Computed values

Calculations on the gas-phase reaction Ti(N(CH3)2)4 + cyclo[NHSiH2NHSiH2] → Ti(NHSiH2NHSiH2N(CH3)2)(N(CH3)2)3 (second reactant: a molecular model of a silazane ring of two Si; surface modeled: silicon nitride) with PW6B95-D3(BJ) on a saddle from the learned potential OrbMol-v2 (remark: not checked against measurements; DFT didn't confirm this saddle; a structure keeps a stray imaginary mode) yield a transition-state electronic energy relative to the separated reactants (singlet path) of -36.7 kJ/mol. Calculations on [Au(C₃H₄N₂)₂]+ in water (linear, singlet, ligand bound by 2 ring N, protonated at ring N ×2; ligand, in any protonation state: imidazole) with ωB97M-V/SMD//B3LYP-D4 with no outer waters yield a Wiberg bond order from Au to the ligand's ring N of 0.40. Calculations on an O atom (of a hydroxyl; neighbours In at 2.34 Å (which has 6 O), In at 2.37 Å (6 O), In at 2.38 Å (5 O), In at 2.48 Å (6 O); H at 0.983 Å; 0.98 Å from the defect) at interstitial H (charge -1; as a hydroxyl; nearest metals In at 2.4 Å, In at 2.6 Å, In at 2.6 Å, In at 2.9 Å and In at 2.9 Å) in non-crystalline In₂O₃ with LAK on r²SCAN geometries (remark: such values missed their lab check; a learned potential made the glass; it may ionize in a larger cell; metals trap two of the electrons, and in HSE06 such forms are almost never as stable as charge +1; includes a lasting rearrangement of the glass) yield a quadrupole coupling C_Q of ¹⁷O of -4.11 MHz and a field-gradient asymmetry η of 0.36. With HSE06, we obtain for a Ti atom occupying a Ga lattice site (Ti_Ga) in gallium phosphide (GaP) (charge 0, spin 1/2, about D2 symmetry, nucleus: P with 4 Ga at 2.36 Å, 5.95 Å from the atom with the most spin, mean of 4 alike) (remark: the isotropic part lacks core polarization) a principal ³¹P hyperfine value (smallest in size) of 1.63 MHz, a principal ³¹P hyperfine value (middle in size) of 1.70 MHz and a principal ³¹P hyperfine value (largest in size) of 2.29 MHz.